## clean Ge(001) 2×1, reaction Si3H8(g) → SiH(SiH3)2* + H* (dissociative adsorption; SiH(SiH3)2 goes to the Sn atom and H to the Ge atom) at neighbouring atoms of two dimers in one row (bare Ge and bare Sn), surface cell area 2.56 nm²
HSE06-D3(BJ)//r2SCAN+rVV10 results
remark: not checked against measurements
adsorption energy before reaction (negative if bound): -1.06 eV

## loss of SiH<sub>3</sub> from adsorbed SiH<sub>3</sub>CH<sub>3</sub>, giving CH<sub>3</sub>* and SiH<sub>3</sub>*, on Si-terminated CoSi<sub>2</sub>(111) already carrying 1.8 PF<sub>3</sub> per nm², 1.12 nm² surface supercell
rev-vdW-DF2 results
remark: not checked against measurements
Δ<sub>r</sub>E for separately adsorbed species: -0.60 eV

## CoSi (space group P2<sub>1</sub>3, no. 198), isolated 1.1 nm thick (100) slab, 20 atomic layers, Co/Si termination on both surfaces, each cut 0.87 Å above the next Co/Si layer, ordered Cl adlayer on the top surface at 5.2 atoms/nm², T = 300 K, transport along the higher-conductance in-plane <100> direction, projected onto atomic spheres
r2SCAN meta-GGA results
remark: magnetic here, unlike the bulk, perhaps spuriously; functionals differ widely on its moments
fraction of the ballistic conductance carried by the adsorbed Cl atoms: 0.8 %
proportion of the total ballistic conductance G<sub>bal</sub> in atomic plane 1 from the top (a plane of cobalt): 13.1 %
proportion of the total ballistic conductance G<sub>bal</sub> in atomic plane 2 from the top (a plane of silicon): 0.3 %
proportion of the total ballistic conductance G<sub>bal</sub> in atomic plane 3 from the top (a plane of silicon): 1.0 %
proportion of the total ballistic conductance G<sub>bal</sub> in atomic plane 4 from the top (a plane of cobalt): 4.5 %
proportion of the total ballistic conductance G<sub>bal</sub> in atomic plane 5 from the top (a plane of cobalt): 4.7 %

## initially bare Ir(100), after adsorbing 10.2 S per nm², removal of one surface atom as Ir(g), 1.18 nm² cell
rev-vdW-DF2//r2SCAN+rVV10 results
remark: not checked against measurements; an upper bound
removal energy at the easiest site found, with any ligands taken from the surface: 8.49 eV